- gas-phase ligand exchange via proton transfer Al(CH₃)₂Cl + (CH₃)₃CNH₂ → Al((CH₃)₃CNH)(CH₃)₂ + HCl: ωB97X-D3(BJ) r(Al–Cl) of the reacting bond in the first reactant 2.11 Å, Mayer bond index for the Al-Cl bond that reacts in the first reactant 1.14, q(Al) (Hirshfeld, reactant 1) 0.58 e, separation between the H and N atoms of the second reactant's reacting bond 1.02 Å, second-reactant Mayer bond order for the H–N bond that undergoes reaction 0.99